r2SCAN meta-GGA run on diamond cubic Si, nitrogen–nitrogen defect pair (N_{i}–N_{i}), charge 0, C2h symmetry, local vibrational mode: the highest of 8, shared by the defect's N and N finished: harmonic frequency = 1079 cm-1, vibrational wavenumber in the harmonic approximation using a cell with 64 sites and a single k point = 1081 cm-1, harmonic frequency with ¹⁵N substituted for ¹⁴N at both N atoms of the defect = 1046 cm-1
r2SCAN+rVV10 run on amorphous SiO2 slab bearing 4.1 OH per square nanometer of surface, band of the antisymmetric Si-O stretch of O bonded to two Si (one mode per cell) at the reacting site after the step O-H* + SiMe3Cl → O-SiMe2Cl* + CH4, 1.5 nm² supercell (remark: such values missed their lab check in r2SCAN+rVV10; one small patch, and a learned potential made the glass; the product may have lower forms) finished: harmonic vibrational frequency = 1146 cm-1, vibrational wavenumber in the harmonic approximation with hydrogen exchanged for deuterium = 1148 cm-1
PBEsol at r2SCAN's lattice run on β-Si3N4 [P63/m], Mg on Si's site next to Si on N's site, charge -2, C1 but nearly Cs symmetry, local vibrational mode: the highest of 4 found about its light atoms, mostly of atoms other than the defect's Mg (remark: further local modes may be missing) finished: harmonic frequency = 1196 cm-1
rev-vdW-DF2 run on hydroxylated m-HfO2(-111) with 2.3 terminal and 2.3 bridging OH groups per nm², band of the symmetric C-H stretch of CH3 bonded to N (2 modes per cell) at the reacting site after the step O-H* + SiMe2(NMe2)2 → O-SiMe2(NMe2)* + HNMe2, 1.3 nm² supercell (remark: such values missed their lab check in r2SCAN+rVV10; the product may have lower forms) finished: intensity-weighted band centre (harmonic) = 2912 cm-1